Calculated properties

1. amorphous InGaZnO4 of low density (4.75 g/cm³), Zn atom (bonded to 4 O and 1 H; to 5 O without the defect; 1.74 Å from the defect) at an O vacancy holding one H (charge -1; as H on metal; the missing O was bonded to 1 In, 1 Ga and 2 Zn; nearest metals Zn at 1.7 Å, Ga at 2.0 Å, Zn at 2.3 Å, In at 2.5 Å and Zn at 3.2 Å): LAK on r2SCAN geometries (remark: such values missed their lab check; a learned potential made the glass; it may ionize in a larger cell; metals trap two of the electrons, and in HSE06 such forms are almost never as stable as charge +1) nuclear quadrupole coupling constant C_Q of ⁶⁷Zn 13.5 MHz